DFT results

HLE16 predicts that a (110)-oriented surface of orthorhombic HfO2 (hafnium oxide) (space group Pca21) (3.6 Å film) has a valence band maximum below the vacuum level of 8.1 eV.
HSE12s gives the Ruddlesden–Popper NaLaTiO4(100) surface (9.4 Å film) a valence band maximum below the vacuum level of 5.8 eV.
PBEsol predicts that the tetragonal Al2BAs3(100) surface (space group I-4m2) (3.8 Å film) has a valence band maximum below the vacuum level of 5.0 eV.
vdW-DF2 predicts that the (10-10) surface of Cs2SnCl6 (space group P-3m1) (6.2 Å film) has a valence band maximum below the vacuum level of 6.6 eV.
r²SCAN predicts that the (010) surface of KCN (space group Cc) (10.9 Å film) has a valence band maximum below the vacuum level of 6.3 eV.
r²SCAN predicts that the (110) surface of RbCuC2 (space group P4/mmm) (9.5 Å film) has a valence band maximum below the vacuum level of 4.4 eV.
HISS gives a (10-10)-oriented surface of hexagonal BaTlSb (barium thallium antimonide) (space group P63mc) (8.4 Å film) a valence band maximum below the vacuum level of 3.4 eV.
HSE06 gives a film with its surfaces parallel to the (010) planes of K2NaGaAs2 (potassium sodium gallium arsenide) (about 7 Å thick, with Rb for the outermost K) a valence band maximum below the vacuum level of 2.0 eV.